- non-crystalline Al$_{0.76}$Si$_{0.24}$O$_{0.861}$N$_{0.506}$: r²SCAN+rVV10 (remark: a learned potential made the glass) density 3.06 g/cm³
- non-crystalline Zr$_{18.18}$Al$_{18.18}$O$_{63.64}$, Si substituting for O (SiO), site-averaged: HSE06 (remark: this method failed its lab check; a learned potential made the glass) transition level above valence band (+2/+1) 4.23 eV, transition level below conduction band (+2/+1) 1.04 eV, transition level above valence band (+1/0) 3.68 eV, transition level below conduction band (+1/0) 1.60 eV, transition level above valence band (0/-1) 4.57 eV, transition level below conduction band (0/-1) 0.70 eV